{"compound": "clean Si(100)-p(2×2) with buckled dimers", "system": "recoil ejection of Si from the surface, kick 50° from the outward normal at a random open azimuth to the Si atom, which has 3 Si-Si bonds to the surface and is outermost, 1.18 nm² cell at 0 K, one trajectory after a recoil of 14.27 eV", "method": "r2SCAN molecular dynamics", "pull-back force on Si at 8.31 fs [eV/Å]": 1.24, "pull-back force on Si at 17.1 fs [eV/Å]": 2.16, "pull-back force on Si at 26.47 fs [eV/Å]": 2.29, "pull-back force on Si at 37.39 fs [eV/Å]": 1.88, "pull-back force on Si at 50.84 fs [eV/Å]": 1.73, "pull-back force on Si at 69.37 fs [eV/Å]": 1.62}